Computed values

According to DFT (r2SCAN), trigonal SrIrSbO6 (space group P-31c) has an electron effective mass in the ab plane of 14 m_e. According to DFT (r2SCAN), tetragonal Sr2CuCrO3S (space group P4/nmm) has an electron effective mass in the ab plane of 3.3 m_e and an electron effective mass along the c axis of 3.1 m_e. According to r2SCAN+rVV10, C23H30O9 (space group P1) has a me* along a of 19 m_e. At the r2SCAN+rVV10 level, BaTeSe3 (space group P21/m) shows an electron m* at 3° relative to the a axis of 0.21 m_e, a me* along b of 0.38 m_e and an electron mass 3° off the ab-plane normal of 1.1 m_e. At the r2SCAN+rVV10 level, triclinic C20H14S2 (space group P-1) shows an electron effective mass along an axis tilted 15 degrees from [110] of 5.0 m_e and an effective mass of electrons at an angle of 8° to the crystallographic c axis of 9.2 m_e. At the r2SCAN+rVV10 level, monoclinic Sc2Br2Cl (space group C2/m) shows a me* along b of 1.6 m_e, an effective mass of electrons at an angle of 15° to the crystallographic c axis of 3.7 m_e and a CB effective mass me* at 15° from the a* direction of 5.3 m_e. At the DFT (r2SCAN) level, rhombohedral Na2Sn(BO3)2 (space group R-3) shows an electron effective mass in the ab plane of 0.53 m_e and an electron effective mass along the c axis of 0.50 m_e. At the r2SCAN+rVV10 level, C13H11CoNO6 (space group P-1) shows an electron effective mass along an axis tilted 4 degrees from [111] of 10 m_e and an electron effective mass along an axis tilted 2 degrees from [11−1] of 42 m_e. At the DFT (r2SCAN) level, Sr3GeO5 (space group I4cm) shows an electron effective mass in the ab plane of 0.44 m_e and an electron effective mass along the c axis of 0.39 m_e. At the r2SCAN+U+rVV10 level, orthorhombic cesium lead iron chloride (Cs2PbFeCl6) (space group Immm) shows a me* along a of 1.6 m_e, an electron effective mass along the c axis of 3.4 m_e and a me* along b of 3.9 m_e. At the r2SCAN+rVV10 level, monoclinic C12H20Ge2O2 (space group P21/c) shows a CB effective mass me* at 14° from the a* direction of 8.5 m_e, a me* along b of 19 m_e and an effective mass of electrons at an angle of 14° to the crystallographic c axis of 34 m_e. According to DFT (r2SCAN), tetragonal barium copper sulfide (BaCu2S2) (space group I41/amd) has an electron effective mass in the ab plane of 0.30 m_e and an electron effective mass along the c axis of 0.77 m_e. According to r2SCAN+rVV10, LiAcNI (space group R3m) has an electron effective mass in the ab plane of 0.31 m_e and an electron effective mass along the c axis of 0.30 m_e. At the r2SCAN+rVV10 level, monoclinic C15H13N3 (space group P21) shows a me* along b of 3.1 m_e, a CB effective mass me* at 4° from the a* direction of 3.7 m_e and an effective mass of electrons at an angle of 4° to the crystallographic c axis of 8.2 m_e. According to r2SCAN+rVV10, monoclinic C20H10Br2N2 (space group C2/c) has an electron mass 7° off the ab-plane normal of 2.0 m_e and an electron m* at 7° relative to the a axis of 2.5 m_e. At the DFT (r2SCAN) level, KCd2AtO6 (space group R3) shows an electron effective mass in the ab plane of 0.38 m_e and an electron effective mass along the c axis of 0.40 m_e. According to DFT (r2SCAN), rhombohedral CuNO3 (space group R-3c) has an electron effective mass in the ab plane of 1.6 m_e and an electron effective mass along the c axis of 4.5 m_e. At the r2SCAN+rVV10 level, monoclinic lithium thallium protactinium sulfide (LiTl2PaS4) (space group P2/m) shows an electron effective mass along an axis tilted 8 degrees from [101] of 1.3 m_e, a me* along b of 3.7 m_e and an electron effective mass along an axis tilted 18 degrees from [10−1] of 3.9 m_e. According to r2SCAN+rVV10, Cs4CuAgAs2 (space group C2/m) has a CB effective mass me* at 6° from the a* direction of 0.33 m_e, an effective mass of electrons at an angle of 6° to the crystallographic c axis of 0.42 m_e and a me* along b of 0.54 m_e. At the r2SCAN+rVV10 level, SrCaI4 (space group P2/m) shows an electron mass 4° off the ab-plane normal of 0.49 m_e, a me* along b of 0.66 m_e and an electron m* at 4° relative to the a axis of 1.9 m_e. According to DFT (r2SCAN), tetragonal lithium uranium nitride (LiUN2) (space group I41/amd) has an electron effective mass in the ab plane of 6.2 m_e and an electron effective mass along the c axis of 5.5 m_e. According to r2SCAN+rVV10, monoclinic ordered Mg0.5Hg0.5Se (space group Cm) has a [101]-direction electron mass of 0.069 m_e, a [10−1]-direction electron mass of 0.18 m_e and a me* along b of 0.23 m_e. At the r2SCAN+rVV10 level, monoclinic C4H6O2N2 (space group Pc) shows a me* along b of 2.4 m_e, an electron effective mass along an axis tilted 11 degrees from [101] of 3.9 m_e and an electron effective mass along an axis tilted 7 degrees from [10−1] of 5.6 m_e. According to DFT (r2SCAN), Na3Sc2PuSe6 (space group C2/m) has an electron m* at 2° relative to the a axis of 5.1 m_e, a me* along b of 9.5 m_e and an electron mass 2° off the ab-plane normal of 36 m_e.